Calculated properties

crystal; space group; case; theory; remark; highest zone-center phonon [cm-1]
CoNiAl2; P4/mmm, #123; at 16 GPa; DFT (PBEsol); without LO-TO splitting; 436
HfTi3VN5; Cm, #8; -; MACE-MPA-0 (machine-learned potential); without LO-TO splitting; 592
LuTaO4; P2_1, #4; -; DFT (PBEsol); without LO-TO splitting; 788
Ag2KInF6; Fm-3m, #225; -; PET-MAD-S 1.6 (machine-learned potential); without LO-TO splitting; 580
YIr2Si2; I4/mmm, #139; at 6 GPa; DFT-LDA; without LO-TO splitting; 537
Pt2RuNiSi4; Pm, #6; -; MACE-MPA-0 (machine-learned potential); without LO-TO splitting; 391
WMo; Cmmm, #65; +2% (100) biaxial strain; PET-OMat-S (machine-learned potential); without LO-TO splitting; 218
HgCdSe2; P3m1; -; PBE+D3; without LO-TO splitting; 195
ZrN; P6_3/mmc, #194; +0.8% (0001) biaxial strain; r2SCAN meta-GGA; without LO-TO splitting; 622
B2 MgAg; -; +0.75% (111) biaxial strain; EAM (force field); without LO-TO splitting; 240
SnSi2Ge3; Imm2, #44; -1% [001] uniaxial strain; r2SCAN meta-GGA; without LO-TO splitting; 407
NiAs-type NbS; -; (0001) in-plane biaxial strain of +3%, no out-of-plane cell relaxation; CHGNet 0.3.0 (machine-learned potential); without LO-TO splitting; 239